## Li2Nb2TeS3 (P3m1), temperature: 300
Boltzmann equation in PET-MAD, on a structure that the potential relaxed and DFT didn't results
off-diagonal fraction κOD/κL at room temperature (phonon Boltzmann transport, MLFF): 1 %
fractional four-phonon scattering rate Γ4/Γ_tot of heat-carrying phonons at room temperature from the Boltzmann transport equation (BTE) using an ML interatomic potential: 6 %
mean free path above which phonons carry half of the heat at room temperature (Boltzmann transport, machine-learned potential): 30.2 nm